At the r2SCAN level, orthorhombic yttrium trifluoride shows a highest lattice vibrational frequency of 526 cm⁻¹, a highest zone-centre LO frequency of 526 cm⁻¹, a phonon band center of 274 cm⁻¹, a first-moment Debye temperature of 526 K, a max. phononic bandgap width of 0 cm⁻¹ and a zero-point energy of 51.0 meV/atom. At the r2SCAN level, CuGaRhO4 (P4122, No. 91) (remark: may be too low, without LO-TO splitting) shows a highest lattice vibrational frequency of 624 cm⁻¹. According to r2SCAN, Nb2Co2GaSb (I-42d, No. 122) has a highest lattice vibrational frequency of 329 cm⁻¹, a highest zone-centre LO frequency of 329 cm⁻¹, a phonon band center of 204 cm⁻¹, a first-moment Debye temperature of 391 K, a max. phononic bandgap width of 0 cm⁻¹ and a zero-point energy of 37.9 meV/atom. At the r2SCAN level, indium niobate (C2/m, No. 12) shows a highest lattice vibrational frequency of 990 cm⁻¹, a highest zone-centre LO frequency of 990 cm⁻¹, a phonon band center of 361 cm⁻¹, a first-moment Debye temperature of 692 K, a max. phononic bandgap width of 0 cm⁻¹ and a zero-point energy of 67.1 meV/atom.